Calculated properties

| compound | space group | case | theory | remark | energy ΔE above the bulk crystalline phase (T = 0 K) [eV per atom] | effective surface energy γ_eff at 0 K (excess energy per nominal area) [J/m2] |
|---|---|---|---|---|---|---|
| cubic elemental silver | Fm-3m | free-standing wire, 0.87 nm across and running along [100],, 14-atom repeat unit | r2SCAN | not checked against measurements | 0.578 | 1.16 |